1. C38-type manganese aluminum germanide, +1% biaxial strain in the (110) plane: HSE12 (remark: doubtful) energy difference ΔE with respect to the unstrained lattice 1.901 meV per atom, mean biaxial stress (tension positive) 1.711 GPa